Calculated properties

Calculations on [Ca(C3H2O4)(OH)(H2O)5]⁻ dissolved in water (capped trigonal prismatic, singlet, ligand bound by 1 carboxyl O; ligand, in any protonation state: malonate) with ωB97M-V/SMD//B3LYP-D4 with no outer waters yield a Wiberg bond order from Ca to the ligand's carboxyl O of 0.07, a Wiberg bond order from Ca to hydroxide of 0.05, a lowest Wiberg bond order from Ca to water of 0.05 and a highest Wiberg bond order from Ca to water of 0.06.